{"formula": "ZrNbSn2Sb2", "sg": "P4mm", "xc": "r2SCAN+SOC", "formation energy [eV per atom]": -0.4}
{"formula": "Bi2Se2IBr", "sg": "Pm", "xc": "r2SCAN+D3(BJ)", "highest zone-centre vibration of the computed cell [cm⁻¹]": 180.0, "energy of mixing from BiSeI and BiSeBr in the P21/m structure [meV/atom]": 0.351}
{"formula": "VMoN", "sg": "P4/nmm", "case": "on the lattice of NbMoN", "xc": "HSE", "density of states within about 0.2 eV of the Fermi level [states/eV per atom]": 0.420}
{"formula": "YFBr2", "sg": "P63/mmc", "xc": "vdW-DF3-opt1", "formation energy [eV per atom]": -2.9}
{"formula": "LaAuZn2Al", "sg": "Imm2", "xc": "GGA-PBEsol", "formation energy [eV per atom]": -0.5}
{"formula": "ZnAlNO", "sg": "Pmc21", "xc": "r²SCAN", "lowest optical phonon at the zone centre (negative if imaginary) [cm⁻¹]": 106.1, "mean electronic relative permittivity": 4.170, "long-wavelength refractive index (mean over directions)": 2.042}
{"formula": "K2CaCdBi2", "sg": "P-4m2", "xc": "HSEsol", "computed smallest direct gap [eV]": 0.594}
{"formula": "chalcopyrite silver aluminium sulfide", "case": "external pressure of 1.5 GPa", "xc": "AM05", "remark": "without LO-TO splitting", "highest zone-center phonon [cm⁻¹]": 443}
{"formula": "polonium dioxide", "sg": "Fm-3m", "case": "+3% (001) biaxial strain, out-of-plane dimension fixed", "xc": "HSE", "computed smallest direct gap [eV]": 3.466, "energy relative to the unstrained cell [meV/atom]": 33.52, "mean in-plane stress, positive in tension [GPa]": 12.61}
{"formula": "RuPt2AuAl2", "sg": "P-4m2", "xc": "PET-MAD-S 1.6 (machine-learned potential)", "volume [Å³ per atom]": 18}
{"formula": "AgInCl3Br", "sg": "P1", "xc": "HSE", "computed band gap [eV]": 3.8}
{"formula": "In3Al2P3As2", "sg": "R3m", "case": "external pressure of 1.5 GPa", "xc": "HSE", "computed smallest direct gap [eV]": 1.552}
{"formula": "Zr2TiAu", "sg": "P4/mmm", "case": "-0.8% biaxial strain in the (100) plane", "xc": "optB86b-vdW", "computed band gap [eV]": 0.0}
{"formula": "Ni6In5Sn", "sg": "R32", "case": "+0.75% shear strain between [0001] and [1-100]", "xc": "PET-OMAD-S (machine-learned potential)", "energy relative to the unstrained cell [meV/atom]": 0.178, "shear stress [GPa]": 0.441}
{"formula": "Ag2InGaF6", "sg": "C2/m", "xc": "r2SCAN+SOC", "electron effective mass [electron masses]": 0.68}
{"formula": "zinc titanium nitride", "sg": "I-42d", "xc": "GGA-PBEsol", "elastic Debye temperature [K]": 501.4}
{"formula": "CaIn3", "sg": "Pm-3m", "xc": "PET-OMat-S (machine-learned potential)", "formation energy [eV per atom]": -0.3}
{"formula": "ScRhPtAu", "sg": "Pmmm", "xc": "HISS", "computed band gap [eV]": 0.0}
{"formula": "Zr3AgZn2", "sg": "P4/mmm", "xc": "GGA-PBEsol", "volume [Å³ per atom]": 18}
{"formula": "Ga2Al2PAs3", "sg": "Pmm2", "xc": "PET-MAD-S 1.6 (machine-learned potential)", "mean lattice thermal conductivity at 300 K [W/(m K)]": 31.80, "mean lattice thermal conductivity at 300 K with a single isotope of each element [W/(m K)]": 32.34}
{"formula": "ordered Mg0.25Cd0.75Te", "sg": "P-43m", "xc": "r²SCAN", "remark": "without LO-TO splitting", "highest zone-center phonon [cm⁻¹]": 244}
{"formula": "Mg3Ca", "sg": "Pm-3m", "case": "at the lattice parameters of Mg3Y", "xc": "DFT-LDA", "density of states within about 0.2 eV of the Fermi level [states/eV per atom]": 0.633}
{"formula": "SnS2", "sg": "R-3m", "case": "+3% uniaxial strain along [1-100]", "experimental value": "unstrained SnS2 (CdI2 type, P-3m1): smallest direct gap 2.88 eV (single crystal, forbidden direct transitions, optical absorption)", "xc": "PBEsol0", "computed smallest direct gap [eV]": 3.059}
{"formula": "RbNaPtF6", "sg": "P312", "xc": "r2SCAN+SOC", "remark": "doubtful", "electron effective mass [electron masses]": 6.54}
{"formula": "MgTi2Rh3", "sg": "P4/mmm", "xc": "rSCAN", "remark": "doubtful: it includes the strain energy of another functional's geometry", "formation energy [eV per atom]": -0.8}
{"formula": "K2AuH5", "sg": "I4mm", "xc": "MS2", "formation energy [eV per atom]": -0.2}
{"formula": "Rh5Pb", "sg": "P2/m", "xc": "HSE", "computed band gap [eV]": 0.0}
{"formula": "delta′-dititanium nitride", "sg": "I41/amd", "case": "+2% (001) biaxial strain, out-of-plane dimension fixed", "xc": "rSCAN", "density of states within about 0.2 eV of the Fermi level [states/eV per atom]": 0.451}
{"formula": "Sr2InRh3O8", "sg": "R3m", "xc": "SevenNet-l3i5 (machine-learned potential)", "volume [Å³ per atom]": 15}
{"formula": "LaCuP", "sg": "P63/mmc", "case": "at the lattice parameters of LaRhP", "xc": "WC", "remark": "doubtful: the average over energy may be far from the value at the Fermi level itself, and can even change the other way", "density of states within about 0.2 eV of the Fermi level [states/eV per atom]": 0.816}
{"formula": "MgZn4Te5", "sg": "I-4m2", "xc": "r2SCAN+rVV10", "hole mass (harmonic mean over directions) [m_e]": 0.275}
{"formula": "NbBrCl", "sg": "P3m1", "case": "at the lattice parameters of VBrCl", "xc": "HSE06+D3(BJ)", "remark": "doubtful: a missing or small moment may come from starting with too little spin, or none", "lowest optical phonon at the zone centre (negative if imaginary) [cm⁻¹]": 174.9}